First-principles data

We ran r²SCAN on TlBa2SbO6 (Fm-3m) and found that its bulk modulus is 134 GPa.
When TaV4W5 (P4/mmm, #123) is calculated with r²SCAN, the bulk modulus is 257 GPa.
When Au4PdTi (C2/m, #12) is calculated with r²SCAN, the bulk modulus is 170 GPa.
We ran r²SCAN on Mg2Pd2Si (C2/c, #15) and found that its bulk modulus is 89 GPa.
When AsFO (Pna21, #33) is calculated with r2SCAN+rVV10, the bulk modulus is 12 GPa.
We ran r²SCAN on La2Co2Al (C2/c) and found that its bulk modulus is 61 GPa.
When C17H21N (P-1) is calculated with r2SCAN+rVV10, the bulk modulus is 11 GPa.
We ran r²SCAN on Ba2Zn2Ga (C2/m) and found that its bulk modulus is 25 GPa.
When Co8Mg (I4/mmm, #139) is calculated with r²SCAN, the bulk modulus is 174 GPa.
We ran r²SCAN on Ca3In2Zn4 (C2/m, #12) and found that its bulk modulus is 46 GPa.
We ran r²SCAN on AuBaZn (P-6m2, #187) and found that its bulk modulus is 44 GPa.
We ran r²SCAN on Al7Cu5Zr (Imm2, #44) and found that its bulk modulus is 131 GPa.
When Fe3Cr12S20 (P-1) is calculated with r²SCAN, the bulk modulus is 79 GPa.
When Au3Ba4Ge (Pmm2, #25) is calculated with r²SCAN, the bulk modulus is 34 GPa.
We ran r²SCAN on Mg5AuIn (P4/mmm) and found that its bulk modulus is 53 GPa.
When Ag5Al5Ca2 (Pmmm, #47) is calculated with r²SCAN, the bulk modulus is 80 GPa.